When ThCs2Br6 (Fm-3m) is calculated with DD-r2SCANH with spin-orbit coupling, the computed electronic band gap is 6.62 eV. We ran HSE06 on wurtz-stannite CdLi2SiS4 and found that its computed electronic band gap is 3.87 eV. As measured, it has a band gap of 3.76 eV (orthorhombic). We ran PBE on InRh2Eu (Cmcm) and found that its computed electronic band gap is 0.00 eV. We ran HSE06 on YHSe (P-6m2) and found that its computed electronic band gap is 2.30 eV.